[PBEsol] Pd₆NiAl₂, (001)-oriented film, film thickness ca. 12 Å, Miller indices {110} in the underlying tetragonal lattice, In substitution at the outermost Al positions: ⟨dNN⟩ = 2.538 Å, vertical height h between the lowest and highest atoms = 10.64 Å, substituent–host nearest-neighbor distance in the film = 2.626 Å
[r2SCAN] VAlO₃ (100) surface (P2₁/m), 4.9 Å thin film (remark: not the ground state): electron affinity (EA) = 3.98 eV
[PET-OMAD-S (machine-learned potential)] CV₂ (110) surface (Pbcn), 10.6 Å thin film: surface energy = 2.98 J m⁻²
[r2SCAN] SrCa₅S₆ (C2/m), substitutional P impurity at the S site (site 2 of 2), 1 in every 24 substituted: cell spin magnetic moment = 1 μ_B
[HSE06] RuRh₄Pt₇ (P3̄m1), substitutional Cu impurity at the Pt site (site 1 of 4), 3.57% Cu doping: N(E) within ~0.4 eV of EF = 1.041 states/eV per atom
[LDA] YGa₅Al (P4/mmm), neutral Ga self-interstitial, 28-atom supercell, referenced to the pure elements (remark: doubtful: it includes the strain energy of another functional's geometry): E_f = -0.22 eV
[PBEsol] ThHg3 (P63/mmc): N(E) within ~0.4 eV of EF = 0.601 states/eV per atom
[r2SCAN] Sr₂PdPt₃Sb₄ (P4̄m2): lattice constant a = 4.708 Å, unit cell dimension c = 10.56 Å